Calculated properties

Calculations on W2Cr2Sr3O12 [R-3m] with r2SCAN yield a volume of 12.3 Å³/atom.
Calculations on RbKPdI6 [F-43m] with HSEsol yield a calculated band gap of 0.46 eV.
With PBE, we obtain for Pt2Ir4TaSc [P4/mmm] a volume of 15.4 Å³/atom.
With r2SCAN, we obtain for orthorhombic lanthanum lutetium oxide a net magnetic moment of 0.00 μB/atom.
With r2SCAN, we obtain for Na2Hg3F12 [P-1] (remark: the magnetic order is undecided) a net magnetic moment of 0.00 μB/atom.
With PBE, we obtain for YNiSb [P63mc] a density of 7.01 g/cm³, an energy above competing phases of 28 meV/atom, a cohesive energy of 4.76 eV/atom and a states at Fermi level of 0.026 per eV per atom.
With r2SCAN+rVV10, we obtain for AgTmTe2 [P3m1] (remark: 4f moments left out) a net magnetic moment of 0.00 μB/atom.
With HSE06, we obtain for AuLuS2 [R-3m] a calculated least direct gap of 3.59 eV.
Calculations on Cu2Ca [P6/mmm] with r2SCAN yield a shear modulus of 25 GPa and a Young's modulus of 67 GPa.
Calculations on YBr [P21/m] with r2SCAN+rVV10 yield a largest atomic moment of 0.13 μB, a magnetisation of 0.06 T, a size of the spin polarisation at Fermi level of 52 % and a lead of parallel spins over the best other order of 15 meV per magnetic atom.
Calculations on hexagonal potassium bismuthide [P6_3/mmc] with r2SCAN+rVV10 yield a shear modulus of 7 GPa and a Young's modulus of 18 GPa.
Calculations on Fe2LiAsO6 [Pmn2_1] with r2SCAN+U yield a formation energy of -1.75 eV/atom.